DFT results

LiCdTeI (R3m); r2SCAN+rVV10; E(VB) − E(VB−1) 0.00 eV
Rh3In (#139); DFT-r2SCAN; ε2^inter(3 eV) 16; ε2^inter(5 eV) 5.9
Ir2PdZn6 (P-31m); DFT-r2SCAN; heat of formation -0.28 eV per atom
AgZn2 (#63); DFT-r2SCAN; atomic volume 15.1 Å^3/atom